Computed values

r2SCAN gives Y2Zr2N3 [C2/m] a ρλ of 26.1 10⁻¹⁶ Ω m², a resistivity–mean free path product along the most favorable axis of 21.9 10⁻¹⁶ Ω m², a ρ_0λ along the worst transport axis of 32.5 10⁻¹⁶ Ω m² and a net transport spin polarization along the majority-spin direction of 0.00 %. r2SCAN gives NiGe₂ (nickel digermanide) [Cmce] a ρλ of 12.9 10⁻¹⁶ Ω m², a resistivity–mean free path product along the most favorable axis of 10.5 10⁻¹⁶ Ω m², a ρ_0λ along the worst transport axis of 22.2 10⁻¹⁶ Ω m² and a net transport spin polarization along the majority-spin direction of 0.00 %. r2SCAN predicts that Mg₂Ir₅GeB₂ [P4/mbm] has a ρλ of 27.4 10⁻¹⁶ Ω m², a resistivity–mean free path product along the most favorable axis of 16.9 10⁻¹⁶ Ω m², a ρ_0λ along the worst transport axis of 39.7 10⁻¹⁶ Ω m² and a net transport spin polarization along the majority-spin direction of 0.00 %. r2SCAN predicts that breithauptite (NiSb) [P63/mmc] has a ρλ of 10.1 10⁻¹⁶ Ω m², a resistivity–mean free path product along the most favorable axis of 9.9 10⁻¹⁶ Ω m², a ρ_0λ along the worst transport axis of 10.4 10⁻¹⁶ Ω m² and a net transport spin polarization along the majority-spin direction of 0.00 %. r2SCAN predicts that Zr₂Al₃C₄ [P6₃/mmc] has a ρλ of 27.2 10⁻¹⁶ Ω m², a resistivity–mean free path product along the most favorable axis of 18.4 10⁻¹⁶ Ω m², a ρ_0λ along the worst transport axis of 835.8 10⁻¹⁶ Ω m² and a net transport spin polarization along the majority-spin direction of 0.00 %. r2SCAN gives Zr₃Ti₂Si₃ [P6₃/mcm] a ρλ of 31.0 10⁻¹⁶ Ω m², a resistivity–mean free path product along the most favorable axis of 28.4 10⁻¹⁶ Ω m², a ρ_0λ along the worst transport axis of 37.8 10⁻¹⁶ Ω m² and a net transport spin polarization along the majority-spin direction of 0.00 %.